[HSE] magnesium hafnium titanium nitride Mg3Hf2TiN6, (100)-oriented film, thickness: approx. 13 Å, indexing: ordered cell, substitution: Zn for outermost Mg: EA = 2.78 eV
[HSE06+D3] MgWO4 in C2/c, sheet, 1 layer: EA = 3.77 eV
[GGA-PBEsol] monoclinic yttrium molybdenum nitride YMoN3 in P21/m, (010) facet, 3.6 Å thick: EA = 2.92 eV
[DFT-LDA] cubic rubidium cobalt hydride Rb3CoH6 in Fm-3m, (110) facet, 11.9 Å thick: EA = 1.81 eV
[GGA-PBEsol] ZrS2Br2, point defect Cl_Br in a sheet, 25% Cl substitution (remark: doubtful: the result may have an error that comes from the set-up or the analysis): EA = 4.61 eV
[vdW-DF-cx] monoclinic PdGeSe4 in P2/m, 2D form, 2-layer slab: EA = 5.53 eV
[HSE] tetragonal potassium lithium zinc telluride KLiZnTe2 in I-4m2, (100) facet, 17.3 Å thick: EA = 2.86 eV
[N12] ScGa2N3 in Cmc21, (010) surface, 8.6 Å film: EA = 3.20 eV
[r²SCAN] rhombohedral magnesium hafnium nitride MgHfN2 in R-3m, (10-10) facet, 3.7 Å thick: EA = 3.00 eV
[HSE] CaAgBi in P63mc, (10-10) surface, 8.3 Å film: EA = 3.91 eV
[r²SCAN] monoclinic dimagnesium tricarbide in C2/m, (100) facet, 14.0 Å thick: EA = 2.99 eV
[GGA-PBEsol] AuCoF6, sheet: EA = 7.29 eV